DFT results

CsRbSbTl(010) surface in Imm2, 6.2 Å thick film / GGA-PBEsol / surface energy: 0.1 J m-2
Ag3Al3Cu(110) surface in I4mm, 8.4 Å thick film / r²SCAN / surface energy: 1.0 J m-2